| Compound | Symmetry | System | Method | Calculated band gap [eV] |
|---|---|---|---|---|
| Y2PTe(11-20) surface | P6_3/mmc, No. 194 | thickness t = 8.1 Å | DFT (r2SCAN) | 0.00 |
| Cu2NiPd3 | P4/mmm, No. 123 | - | PBEsol+DMFT | 0.00 |
| NiCoB2 | Pm, No. 6 | - | DFT-PBEsol | 0.00 |
| Ca3Co4Ga2 | C2/m | (110) surface, 7.6 Å film | hybrid DFT (HSE06) | 0.00 |